Si2N2O, recoiling O atom, sinoite structure, axes c < b < a, bonded to 2 Si, 200-atom cell at 0 K, kicked about 3° off [001], 79° from pointing at a bonded neighbour, on a line that passes 0.2 Å from the O atom 4.8 Å ahead
functional: r2SCAN molecular dynamics
remark: this method missed its lab check in oxides; may be off, as a trajectory didn't conserve energy well
minimum recoil energy to leave any persistent lattice defect: 16.4 eV
TDE for Frenkel pair production (PKA or any other atom): 16.4 eV

amorphous In-Zn mixed oxide with a molar In-to-Zn ratio of 1:3, O atom (bonded to 2 In and 2 Zn; 3.70 Å from the defect) at an O vacancy (charge 0; the missing O was bonded to 2 In and 1 Zn; nearest metals In at 2.0 Å, In at 2.1 Å, Zn at 2.6 Å, Zn at 2.8 Å and Zn at 3.4 Å)
functional: HSE06 on r2SCAN geometries
remark: such values missed their lab check; a learned potential made the glass; it may ionize in a larger cell
nuclear quadrupole coupling constant C_Q of ¹⁷O: 1.58 MHz